First-principles data

PET-OMAD-S (machine-learned potential) gives MgCdZn$_4$Se$_6$ (space group No. 156) a B$_0$ of 56 GPa.